Simulation summary

| Crystal | Symmetry | System | Functional | E<sub>onset</sub> (α = 10 μm⁻¹) [eV] | R(589 nm) [%] | Index of refraction n for 589 nm light | Absorption index k at 589 nm | Index of refraction n for 193 nm light | Absorption index k at 193 nm |
|---|---|---|---|---|---|---|---|---|---|
| LiSbS2 | Pnma | at 3 GPa | evGW@r2SCAN | 3.179 | 24.39 | 2.951 | 0.000 | 1.897 | 2.369 |
| MgLa<sub>2</sub>HfO<sub>6</sub> | R3 | on the lattice of MgY2HfO6 | DFT-HSE06 | 6.743 | 12.47 | 2.092 | 0.000 | 2.751 | 0.003 |
| Cs<sub>2</sub>SnCl<sub>4</sub>I<sub>2</sub> | I4/mmm | - | evGW0@r2SCAN | 4.931 | 7.624 | 1.763 | 0.000 | 1.874 | 0.073 |
| ordered In<sub>0.5</sub>Ga<sub>0.25</sub>Al<sub>0.25</sub>N | Amm2 | +1% uniaxial strain along [100], other dimensions held | AK13 | 2.957 | 18.41 | 2.474 | 0.246 | 2.340 | 1.084 |